crystal; space group; case; method; remark; result
GePd2Si (100); #31; 7.0 Å film; DFT (PBEsol); -; N(E) within ~0.2 eV of E_F 0.401 states/eV per atom
CSn; #186; neutral Va_C center (site 2 of 2), 32-atom cell, Sn-rich; r2SCAN+rVV10; doubtful: it includes the strain energy of another functional's geometry; defect formation energy 2.04 eV